DFT results

Compound & Space group & Case & Theory & Remark & Minimum Zn-Se bond length in the Se core [Å] & Longest Zn–Se bond length in the Se dislocation core [Å] \\
\hline
zinc(II) selenide & No. 216 & 90-degree Shockley partial, b = 1/6⟨112⟩, line direction ⟨110⟩, slip plane (111), lowest-energy core found, periodic dislocation dipole, core separation 19 Å & r2SCAN meta-GGA & not checked against measurements & 2.36 & 2.59 \\